Calculated properties

DD-RSH-CAM gives a Ni atom occupying a Mo lattice site in 2H-molybdenum(IV) selenide a dNN(Ni–Se) at q = 0 of 2.49 angstrom, a nickel displacement from the lattice site in the 0 charge state of 0.19 angstrom, a dNN(Ni–Se) at q = -1 of 2.54 angstrom, a nickel displacement from the lattice site in the -1 charge state of 0.05 angstrom, a dNN(Ni–Se) at q = -2 of 2.43 angstrom and a nickel displacement from the lattice site in the -2 charge state of 0.42 angstrom.